trigonal barium antimonate in #162, at 300 K / DFT-r2SCAN / cubic forces at classical thermal displacements percent of harmonic: 13 / four phonon percent of heat carrying phonons scattering: 7 / tunnelling percent of conductivity: 2
monoclinic Ca3AsP in #14, at 300 K / r²SCAN+rVV10 / cubic forces at classical thermal displacements percent of harmonic: 17 / four phonon percent of heat carrying phonons scattering: 7 / tunnelling percent of conductivity: 15
triclinic V2MoSiO6 in #1, at 600 K / r²SCAN+U / cubic forces at classical thermal displacements percent of harmonic: 20 / four phonon percent of heat carrying phonons scattering: 4 / tunnelling percent of conductivity: 9
rhombohedral CrVO3 in #148, at 300 K / r²SCAN+U / cubic forces at classical thermal displacements percent of harmonic: 14 / four phonon percent of heat carrying phonons scattering: 2 / tunnelling percent of conductivity: 1
monoclinic SrHfTe3 in #12, at 600 K / r²SCAN+rVV10 / cubic forces at classical thermal displacements percent of harmonic: 28 / four phonon percent of heat carrying phonons scattering: 11 / tunnelling percent of conductivity: 19
stannite CZGS, at 300 K / DFT-r2SCAN / cubic forces at classical thermal displacements percent of harmonic: 21 / four phonon percent of heat carrying phonons scattering: 15 / tunnelling percent of conductivity: 2
hexagonal SrIn2N2 in #194, at 600 K / DFT-r2SCAN / cubic forces at classical thermal displacements percent of harmonic: 24 / four phonon percent of heat carrying phonons scattering: 10 / tunnelling percent of conductivity: 4
hexagonal Ba3FeRu2O9 in #194, at 300 K / r²SCAN+U / cubic forces at classical thermal displacements percent of harmonic: 18 / four phonon percent of heat carrying phonons scattering: 5 / tunnelling percent of conductivity: 10
Ti7NbN8 in Fm-3m, at 300 K / DFT-r2SCAN / cubic forces at classical thermal displacements percent of harmonic: 14 / four phonon percent of heat carrying phonons scattering: 22
rhombohedral ordered Mg0.5Cd0.5Se in #160, at 300 K / r²SCAN+rVV10 / cubic forces at classical thermal displacements percent of harmonic: 24 / four phonon percent of heat carrying phonons scattering: 21 / tunnelling percent of conductivity: 1
orthorhombic Ga5As3S3 in #25, at 300 K / DFT-r2SCAN / cubic forces at classical thermal displacements percent of harmonic: 17 / four phonon percent of heat carrying phonons scattering: 10 / tunnelling percent of conductivity: 1
CaYCuTeS2 in Cmcm, at 600 K / DFT-r2SCAN / cubic forces at classical thermal displacements percent of harmonic: 29 / four phonon percent of heat carrying phonons scattering: 14 / tunnelling percent of conductivity: 14
tetragonal SLAO in #107, at 300 K / DFT-r2SCAN / cubic forces at classical thermal displacements percent of harmonic: 11 / four phonon percent of heat carrying phonons scattering: 6 / tunnelling percent of conductivity: 4
BaCaSn in Pnma, at 300 K / DFT-r2SCAN / cubic forces at classical thermal displacements percent of harmonic: 19 / four phonon percent of heat carrying phonons scattering: 11 / tunnelling percent of conductivity: 5
monoclinic RbUO3Cl in #11, at 300 K / DFT-r2SCAN / cubic forces at classical thermal displacements percent of harmonic: 16 / four phonon percent of heat carrying phonons scattering: 22 / tunnelling percent of conductivity: 16
trigonal MgSnTeO6 in #150, at 300 K / DFT-r2SCAN / cubic forces at classical thermal displacements percent of harmonic: 13 / four phonon percent of heat carrying phonons scattering: 2 / tunnelling percent of conductivity: 4